{"compound": "amorphous SiO2 surface bearing 4.1 OH groups per nm²", "system": "(2,4-dimethylpentadienyl)(ethylcyclopentadienyl)ruthenium adsorbed on a full inhibitor layer of bis(dimethylamino)dimethylsilane (bound by SiMe2(NMe2)2 + H* → SiC4H12N* + C2H7N; 2.1 per nm²), less one molecule per cell,, 1.45 nm² cell", "method": "transition-state theory on rev-vdW-DF2//r2SCAN+rVV10", "remark": "not checked against measurements; one patch of a glass that a learned potential made; the reference layer relaxed to a lower form; the slab has a lower form; with estimated vibrations", "Arrhenius activation energy Ea,des for desorption of the intact molecule, T = 250 °C [eV]": 0.69, "log10 of the molecular desorption rate constant in s⁻¹ at 150 °C": 10.6, "log10 of the molecular desorption rate constant in s⁻¹ at 250 °C": 12.2}
{"compound": "Mo(110)-supported Rh6 cluster", "system": "unreacted with the surface", "method": "PBEsol", "remark": "the same calculation in r2SCAN+rVV10 missed its lab check", "energy of the heaped or upright form less the flat-lying form [eV]": 2.73}
{"compound": "the gas-phase dissociative electron attachment e⁻ + CHFBrI → CHFI + Br⁻", "method": "ωB97M-V//ωB97X-D3(BJ)", "remark": "not checked against measurements", "thermochemical reaction threshold ΔE(0 K) [eV]": -0.53}
{"compound": "amorphous InGaZnO4 cooled from the melt at 3 K/ps", "system": "O atom (bonded to 2 In and 1 Ga; 2.83 Å from the defect) at an O vacancy (charge +2; the missing O was bonded to 1 In and 2 Ga; nearest metals Ga at 2.4 Å, Zn at 2.7 Å, Ga at 2.7 Å, In at 2.8 Å and Zn at 2.8 Å)", "method": "r2SCAN", "remark": "not checked against measurements; a learned potential made the glass; without the cell's charged background, about 0.2 eV higher per unit of positive charge; with the core hole its sign may differ", "ΔEB(O 1s, initial state) with respect to the pristine-film O average [eV]": 0.02, "ΔEB(O 1s, initial state) with respect to the same site in the defect-free cell [eV]": 0.04}
{"compound": "oxygen vacancy (V_O) in a-Ga2O3", "system": "180-atom sample no. 2, Fermi level at the conduction band minimum, against ½O2", "method": "r2SCAN", "remark": "a learned potential made the glass; not checked against measurements", "E_f at the most stable site (q = +2) [eV]": 2.96, "E_f at the most stable site (q = 0) [eV]": 2.95}
{"compound": "anatase TiO2 supercell of 16 formula units with 1 Ca and 2 Ta substituting for Ti", "system": "lowest arrangement found, stress-free", "method": "PBEsol", "remark": "the same calculation in r2SCAN+rVV10 missed its lab check; the rutile cell can't hold a distortion that may lower it; these methods wrongly put other TiO2 phases below rutile", "relative phase energy E − E(rutile) [meV per formula unit]": -42.9}
{"compound": "a shorted capacitor of polar (Pca21) ZrO2 (001) between Ir(111) electrodes", "system": "8 cation planes thick, fcc Ir strained to fit the film, abrupt single-domain model, polarization counted from cubic fluorite, planes counted from the interface that the polarization points away from", "method": "r2SCAN+rVV10", "remark": "not checked against measurements; the electrode is strained by up to 6.2%", "Bader charge averaged over the cations in cation plane 7 [e]": 2.68, "Bader charge averaged over the cations in cation plane 8 [e]": 2.48}
{"compound": "(110) tantalum trialuminide surface", "space_group": "No. 139", "system": "outer planes as cut: AlTa/Al2/AlTa/Al2 at depths of 0.0/1.4/2.7/4.1 Å, axes: 3.8 × 3.8 × 8.6 Å", "method": "r2SCAN+rVV10//rev-vdW-DF2", "remark": "not checked against measurements", "surface energy γ (at mid-range chemical potentials) [J m-2]": 3.07}
{"compound": "chlorinated (-111)-oriented slab of monoclinic HfO2 with 9.2 × 10¹⁴ chlorine atoms per cm²", "system": "top Hf atom (originally bonded to 4 O and 3 Cl) carrying 1 hfac (the surface has 1 Cl fewer), 1.31 nm² cell", "method": "r2SCAN+rVV10", "remark": "includes the strain of a crowded layer", "net Bader charge on the Hf atom [e]": 2.61, "sum of the Bader charges of the ligands [e]": -0.71, "outward relaxation of the Hf atom [Å]": 2.66, "shortest surface bond of the Hf atom [Å]": 2.01, "number of bonds anchoring the hafnium atom to the surface that remain": 3}
{"compound": "c-silicon", "system": "Cr–B defect pair (Cr_i–B_Si), charge +1, spin 2, about Cs symmetry, nucleus: Cr with 1 B at 2.23 Å and 9 Si at 2.47 to 2.82 Å, part of the defect and with the most spin", "method": "PBEsol on HSE06 geometries", "remark": "not checked against measurements", "⁵³Cr quadrupole coupling constant [MHz]": -8.69}
{"compound": "3C-silicon carbide", "space_group": "No. 216", "system": "Na-for-Si substitution (Na_Si), in the growth that favours it most, with chemical potentials relative to the elements of 0 eV for Na and -0.59 eV for Si", "method": "r2SCAN with HSE06 band edges", "remark": "not converged with the cell's size; an unsure finite-size correction; not checked against measurements", "charge-state -3 formation energy (EF at the VB maximum) [eV]": 12.99}
{"compound": "dysprosium-doped Hf0.5Zr0.5O2, antipolar orthorhombic phase (Pbca), 6.25% of cation sites doped, 1.56% of oxygen sites vacant as compensation", "system": "stress-free, one quasi-random Hf15Zr15Dy2O63 cell", "method": "r2SCAN+rVV10", "remark": "not checked against measurements", "shortest pseudocubic lattice parameter [Å]": 5.029, "middle pseudocubic lattice parameter [Å]": 5.095, "largest pseudocubic lattice parameter [Å]": 5.255}
{"compound": "bimolecular step Ti(N(CH3)2)2Cl2(ad) + AlH(CH3)2(ad) → Ti(N(CH3)2)2Cl(ad) + AlH(CH3)2Cl(ad) on the Al-terminated Al3Ti(110) slab", "method": "r2SCAN+rVV10//rev-vdW-DF2", "remark": "this method puts whole depositions too far uphill", "ΔE_rxn (species adsorbed separately) [eV]": 0.04}
{"compound": "the gas-phase reaction PdCp(allyl) → PdCp + allyl", "method": "PBE0-D3(BJ)", "remark": "not checked against measurements; a structure keeps a stray imaginary mode", "DH_298 (bond dissociation enthalpy) [kJ/mol]": 292.5, "entropy change of the reaction at 298 K and 1 bar [J/(mol K)]": 194}
{"compound": "Cl⁺ fragment ion production via e⁻ + TiCl(NH2) → Ti(NH2) + Cl⁺ + 2e⁻ in the gas phase", "method": "CCSD(T)//ωB97X-D3(BJ)", "remark": "not checked against measurements", "thermochemical reaction threshold ΔE(0 K) [eV]": 18.07}
{"compound": "an N dangling bond (backed by two Si) near the interface of Si3N4 on the polar faces of Al0.25Ga0.75N", "system": "3.3 Å into the amorphous Si3N4 from interface 1, the metal face, (0001), of Al0.25Ga0.75N against Si3N4", "method": "HSE06", "remark": "one site in one model; one charge is only metastable; the glass itself may hold the carrier; this method missed its lab check", "thermodynamic charge-state transition energy (+1/0) from the valence band top of Al0.25Ga0.75N [eV]": 0.29, "energy from the +1/0 defect transition level up to the Al0.25Ga0.75N CBM [eV]": 3.43, "trap energy ET − EV for the +1/0 transition, with respect to the a-Si3N4 valence band [eV]": -0.32, "Ec − E(+1/0), amorphous Si3N4 [eV]": 4.76}
{"compound": "TiN", "space_group": "Fm-3m", "system": "free-standing 1.91 nm thick (100) film, 9 atomic layers, 300 K, current along [001]", "method": "RPBE on rescaled r2SCAN geometries", "remark": "not checked against measurements", "conductance per unit width in the ballistic limit (Fermi energy shifted by -0.2 eV) [G₀/nm]": 24.5, "conductance per unit width in the ballistic limit (Fermi energy shifted by -0.1 eV) [G₀/nm]": 26.1, "conductance per unit width in the ballistic limit (Fermi energy shifted by +0.1 eV) [G₀/nm]": 27.1, "conductance per unit width in the ballistic limit (Fermi energy shifted by +0.2 eV) [G₀/nm]": 28.6}
{"compound": "C", "space_group": "Fd-3m", "system": "in shear on (001) along [100], other stresses relaxed", "method": "r2SCAN", "shear component of the Cauchy stress at an imposed shear strain of 1.4% [GPa]": 8.26, "shear component of the Cauchy stress at an imposed shear strain of 3.5% [GPa]": 20.6, "shear component of the Cauchy stress at an imposed shear strain of 7% [GPa]": 40.7, "shear component of the Cauchy stress at an imposed shear strain of 10.5% [GPa]": 59.8, "shear component of the Cauchy stress at an imposed shear strain of 14% [GPa]": 77.7, "shear component of the Cauchy stress at an imposed shear strain of 17.5% [GPa]": 93.8}
{"compound": "interstitial F at the Σ7 (321)[-111] symmetric tilt grain boundary in CsCl-type RuAl", "system": "1.0 solute atoms per nm²", "method": "PBEsol + Landauer transport", "remark": "the same calculation in r2SCAN missed its lab check on pure metals' clean boundaries; may not be converged", "solute-induced increase in specific grain boundary resistance [fΩ m²]": -0.050, "resistance-area product [fΩ m²]": 1.02, "mean electron reflectivity [%]": 58.3, "conductance per area from the Landauer formula [×10¹⁵ S/m²]": 0.5699}
{"compound": "bare Ru(0001)", "system": "surface Ru atom (bonded to H and 9 Ru; level with the adsorbate-free surface's top heavy atom; one of 2 alike) beside the adsorbed product of the step EtSH → SEt* + H* (EtSH dissociates at a bond to H), coverage 0.99 per nm²", "method": "PBEsol ΔSCF on r2SCAN+rVV10 geometries", "remark": "its lab check passed, but had no case like this; the product may have lower forms", "Ru 3d5/2 BE (vs. EF, one-point calibration to experiment) [eV]": 279.69, "Ru 3d5/2 BE shift from the substrate signal [eV]": -0.30}
{"compound": "RhSi", "space_group": "Pnma", "system": "interstitial H, most stable site, H next to 3 Rh and 3 Si", "method": "r2SCAN", "H LVM energy (lowest of 3 modes, fixed host) [meV]": 87, "H LVM energy (middle of 3 modes, fixed host) [meV]": 113, "highest vibrational mode energy ħω of H (host atoms fixed) [meV]": 123}
{"compound": "anatase TiO2 with 1 Si for Ti in 8 formula units", "system": "stress-free, space group P-42m", "method": "PBEsol", "remark": "not checked against measurements", "lowest optical phonon frequency at q = 0 (24-atom cell, no non-analytic correction) [cm-1]": 70, "highest optical phonon frequency at q = 0 (24-atom cell, no non-analytical correction) [cm-1]": 827}
{"compound": "pentatitanium trisilicide", "space_group": "No. 193", "system": "vacancy-mediated Mo diffusion, on Ti's site, paired with a vacancy of Ti", "method": "r2SCAN", "local magnetic moment on Mo in the most stable configuration [Bohr magnetons]": 0.0, "relaxation volume in the lowest-energy state [Å3]": -7.2, "shortest Mo-Ti distance in the lowest-energy state [Å]": 2.54, "shortest Mo-Si distance in the lowest-energy state [Å]": 2.59}
{"compound": "Hf at the coincidence interface of Cu(111) with Ru(0001)", "system": "one solute atom per 0.72 nm², matched at 13:12 surface cells, rotated by 16.1°, Ru strained by -2.7% and -2.7%", "method": "r2SCAN", "remark": "this method missed its lab check; an idealized interface, with no sites tried inside the Ru; the conductor would break within itself first", "effect of solute on work of separation, per solute atom, Rice-Wang (positive = cohesion-enhancing, negative = embrittling), Cu-side fracture surface carrying the solute [eV]": 0.74, "Δ(2γ_int), solute on the Cu fracture surface [J m-2]": 0.16}